Calculated properties

compound  space group  system  method  remark  result
CdGeCl6  R-3, No. 148  -  r2SCAN meta-GGA  -  theoretical lowest direct band-gap energy E_dir 2.151 eV
CdPt5Co4  P4/mmm, No. 123  using the Co4Pt5Zn cell parameters  DFT-LDA  doubtful  magnetocrystalline anisotropy energy (positive for an easy axis) 0.165 meV per atom; magneto-crystalline anisotropy energy (MAE) per volume (positive values favour an easy axis) 2.070 MJ/m³
AlGa5N6  Pmm2, No. 25  -  GFN1-xTB (tight binding)  -  elastic Debye temperature θ_D 467.0 K
Cs2MgSnSe4  I-42m  on the lattice of Cs2MgSnTe4  HSE06 hybrid DFT  -  theoretical E_g 2.57 eV
FeAc2NaSe6  Fm-3m, No. 225  -  DFT (PBEsol)  -  E_form -1.02 eV per atom
RuTi2Si2  P4/mbm, No. 127  -  DFT (PBEsol)  -  E_form -0.84 eV per atom
HHgOF  Pmn21, No. 31  using the HCdOF cell parameters  GW (G0W0 from r2SCAN)  -  theoretical lowest direct band-gap energy E_dir 1.773 eV
Nb2PdS6  C2/m, No. 12  at p = 1 GPa  r2SCAN+D3(BJ)  -  volume 18.8 Å^3/atom
NbHfSe4  P-3m1, No. 164  -  rVV10  -  volume 24.2 Å^3/atom
SrScS2  R-3m  -  AM05  -  electronic density of states near the Fermi level (within about 0.4 eV) 0.439 states/eV per atom
AlNiTcTi  F-43m, No. 216  using the TiTcPtAl cell parameters  r2SCAN meta-GGA  -  mean NN distance 2.655 Å; average of the 8 shortest interatomic distances from the Ni site 2.655 Å
Ag2CdSnSTe3  Cm  Cm order with 50% unlike pairs  DFT (PBEsol)  -  E_form -0.19 eV per atom
Nb5Ag3  C2/m  -  LAK  -  electronic density of states near the Fermi level (within about 0.2 eV) 0.775 states/eV per atom
ZnCuPt2  Pmmm, No. 47  -  PET-OMAD-S (machine-learned potential)  -  arithmetic mean of the Voigt and Reuss shear moduli 63.41 GPa; isotropic Young's modulus in the Voigt–Reuss–Hill (VRH) scheme 171.6 GPa; ΔE relative to I4/mmm 10.51 meV per atom; ν_H 0.353; longitudinal acoustic velocity (polycrystalline average) 4.193 km/s; transverse elastic wave velocity in the polycrystal 1.999 km/s
VTi2Si2  P4/mbm, No. 127  -  r2SCAN meta-GGA  -  ρ 4.657 g/cm³; mean NN distance 2.454 Å; a 6.450 Å; c 3.477 Å; average of the 6 shortest interatomic distances from the Ti site 2.586 Å
W2PbSrS8  I-4, No. 82  -  PBE0  -  theoretical E_g 2.55 eV
infinite-layer CuCaO2  -  -  DFT-LDA  -  E_form -2.26 eV per atom
GaSeTe  P1, No. 1  -  r2SCAN meta-GGA  doubtful  ε_∞ (isotropic average) 11.58; zero-frequency electronic refractive index (directional average) 3.403
PbSi4C4Sn  Cm, No. 8  -  HSE06 hybrid DFT  -  theoretical E_g 0.00 eV
TiVS2Se2  P-6m2  -  rVV10  -  single-crystal elastic constant C13 15.69 GPa; single-crystal elastic constant C33 48.48 GPa; single-crystal elastic constant C44 5.90 GPa; max. atomic spin moment m_s 0.841 Bohr magnetons; ν_H 0.316
Ga3ZnAsTe4  P1, No. 1  -  r2SCANh  -  theoretical lowest direct band-gap energy E_dir 1.589 eV
cobalt monogermanide  P63/mmc, No. 194  initial structure: wurtzite  r2SCAN+rVV10  -  E_form 0.43 eV per atom
Ti3Ru2Cu  P4/mmm  -  WC  -  electronic density of states near the Fermi level (within about 0.4 eV) 0.695 states/eV per atom
ZnCd2Mg2Se5  Imm2, No. 44  -  PET-MAD-S 1.6 (machine-learned potential)  -  E_form -1.06 eV per atom